Calculated properties

Formula, System, Theory, Remark, Result
monoclinic ZrO2, "Os on the Zr site (OsZr), net spin 2 μB at charge 0 and 1 μB at charge -1", DD-r2SCAN, the host also self-traps holes; such values missed their lab check, emission FWHM at 0 K for hole capture in charge state -1 0.52 eV
the gas-phase dissociative electron attachment e⁻ + LaHEt2 → LaHEt⁻ (rearranged) + C2H5, -, ωB97M-V//ωB97X-D3(BJ), not checked against measurements, "E_th (thermochemical, 0 K) 2.10 eV"
amorphous InGaZnO4, "O atom (bonded to 2 In, 1 Ga and 1 Zn; 2.61 Å from the defect) at interstitial H (charge -1; as H on metal; nearest metals Zn at 1.6 Å, Ga at 1.7 Å, Zn at 3.0 Å, Zn at 3.2 Å and Ga at 3.3 Å)", r2SCAN, such values missed their lab check; a learned potential made the glass; usually not the lowest form at this charge, ¹⁷O quadrupole coupling constant (C_Q) 1.95 MHz; η_Q 0.03
electron-attachment-induced cleavage of vapor-phase GaHFCl into neutral GaHCl and the atomic fluorine anion, -, CCSD(T)//ωB97X-D3(BJ), not checked against measurements, "E_th (thermochemical, 0 K) 2.19 eV"
TiO2 in the rutile structure, "(101) film at +2% biaxial strain, space group P1, the ideal rutile cell's axes, single domain at 0 K and fixed strain", PBEsol, the same calculation in r2SCAN+rVV10 missed its lab check; seems to include a switch that may be irreversible; r2SCAN+rVV10 missed a lab check of how strain shifts anatase's soft mode; undoped rutile TiO2 comes out much too soft, out-of-plane induced polarization at 1 MV/cm (softer sense) 37.73 μC cm⁻²; energy-storage density W at 1 MV/cm normal to the film in the softer sense 14.53 J/cm³
amorphous In-Ga-Zn oxide (In:Ga:Zn = 1:3:6), "In atom (bonded to 6 O; to 5 O without the defect; 3.82 Å from the defect) at an O vacancy (charge 0; the missing O was bonded to 1 Ga and 3 Zn; nearest metals Zn at 1.4 Å, Zn at 1.6 Å, Zn at 2.0 Å, Ga at 2.5 Å and Zn at 2.9 Å)", LAK on r2SCAN geometries, "such values missed their lab check, which had only other elements; a learned potential made the glass", ¹¹⁵In C_Q 208 MHz
SiO2/4H-SiC structure (polar faces) after nitridation, Si atom (bonded to 1 H at 1.48 Å and 3 C at 1.89 to 1.90 Å; 0.7 Å into the 4H-SiC from the interface at the Si face (0001) of 4H-SiC) in a stack, r2SCAN ΔSCF on HSE06 geometries, atoms' shifts narrowly missed their lab check; one small model of the interface; the frozen core made Si's shifts 12% too large in test molecules, ΔE_B(Si 2p) referenced to the average line position inside the 4H-SiC layer -0.01 eV
"H:Si0.5Ge0.5(100)-2×1 (two H per dimer, one on each atom)", "reaction Si-H* + MoO2Cl2 → Si-MoO2Cl* + HCl (ligand exchange on a hydrogen-ended surface), 1.22 nm² cell", transition-state theory on RPBE//r2SCAN+rVV10, not checked against measurements; one random arrangement of the alloy, "base-10 logarithm of the per-site rate (s⁻¹, per free site) of barrier crossing from the gas at 1 Torr and 100 °C -24.0; base-10 logarithm of the per-site rate (s⁻¹, per free site) of barrier crossing from the gas at 1 Torr and 200 °C -18.7; base-10 logarithm of the per-site rate (s⁻¹, per free site) of barrier crossing from the gas at 1 Torr and 300 °C -15.2; base-10 logarithm of the per-site rate (s⁻¹, per free site) of barrier crossing from the gas at 1 Torr and 400 °C -12.7"